Within PBEsol on r2SCAN geometries, tantalum in place of an iridium atom in amorphous Ir45Ta55 (mean over sites) (remark: not checked against measurements; a learned potential made the glass; some hops end in hardly any well; only 1 site gave a value; sites were chosen for an easy hop of the host's atom) is found to have an activation barrier for a jump into an adjacent vacant Ir site of 0.22 eV.